We ran PBEsol on HSE06 geometries on the (Hf_{La} + Hf_{La}) complex in hexagonal lanthanum(III) oxide in P-3m1, trigonal (charge -1, spin 1/2, about C1 symmetry, nucleus: La with 7 O at 2.31 to 2.79 Å, 3.84 Å from the atom with the most spin) (remark: this charge is never the stable one; the cell is far too small for this state; the isotropic part lacks core polarization) and found that its ¹³⁹La isotropic hyperfine coupling constant is 22.8 MHz and its ¹³⁹La dipolar hyperfine term A_dip (A∥ = A_iso + 2A_dip) is -0.32 MHz.
When the (La_{Hf} + F_{O}) complex in orthorhombic HfO2 (hafnium dioxide) in Pca2_1, orthorhombic (charge +1, spin 1/2, on the O site with 3 Hf at a mean 2.10 Å, about C1 symmetry, nucleus: La with 7 O at 2.29 to 2.97 Å and 1 F at 2.46 Å, part of the defect, 2.31 Å from the atom with the most spin) is calculated with HSE06 (remark: a lower, rearranged state exists; the electron may be partly the host's own; the isotropic part lacks core polarization), the ¹³⁹La isotropic hyperfine coupling constant is 112 MHz and the ¹³⁹La dipolar hyperfine term A_dip (A∥ = A_iso + 2A_dip) is 49.7 MHz.
When F on O's site next to La on Zr's site in HfZrO4 in Pc (polar orthorhombic phase, Hf and Zr in alternate (001) planes, charge +1, spin 1/2, on the O site with 2 Hf and 1 Zr at a mean 2.11 Å, about C1 symmetry, nucleus: La with 7 O at 2.29 to 2.94 Å and 1 F at 2.47 Å, part of the defect, 2.32 Å from the atom with the most spin) is calculated with PBEsol on HSE06 geometries (remark: a lower, rearranged state exists; the isotropic part lacks core polarization), the ¹³⁹La isotropic hyperfine coupling constant is 57.7 MHz and the ¹³⁹La dipolar hyperfine term A_dip (A∥ = A_iso + 2A_dip) is 53.6 MHz.
When the (Y_{Al} + La_{Al}) complex in sapphire (aluminium oxide) (charge +2, spin 1, about C1 symmetry, nucleus: La with 10 O at 2.14 to 2.97 Å, part of the defect, 4.21 Å from the atom with the most spin) is calculated with HSE06 (remark: the isotropic part lacks core polarization), the ¹³⁹La isotropic hyperfine coupling constant is 80.1 MHz and the ¹³⁹La dipolar hyperfine term A_dip (A∥ = A_iso + 2A_dip) is 23.8 MHz.
When the (La_{Zr} + Hf_{Zr}) complex in monoclinic zirconium oxide in P2_1/c, monoclinic (charge 0, spin 1/2, about C1 symmetry, nucleus: La with 7 O at 2.25 to 2.45 Å, part of the defect, 2.38 Å from the atom with the most spin) is calculated with r²SCAN on HSE06 geometries (remark: a lower, rearranged state exists; the isotropic part lacks core polarization), the ¹³⁹La isotropic hyperfine coupling constant is 130 MHz and the ¹³⁹La dipolar hyperfine term A_dip (A∥ = A_iso + 2A_dip) is 40.0 MHz.